Computed values

ωB97X-D3(BJ) run on association complex formed by ScHBr2 and BH3 in the gas phase before they exchange ligands to yield ScH2Br and BH2Br, calculated as a singlet finished: distance between the Sc and Br atoms whose bond is broken in the reaction = 2.42 angstrom, Mayer bond order of the reaction's scissile Sc–Br bond = 1.12, distance between the B and H atoms whose bond is broken in the reaction = 1.25 angstrom, Mayer bond order of the reaction's scissile B–H bond = 0.71, r(Sc–H) for the bond made in the reaction = 2.07 angstrom, Mayer bond order (MBO) of the Sc–H bond created during the reaction = 0.26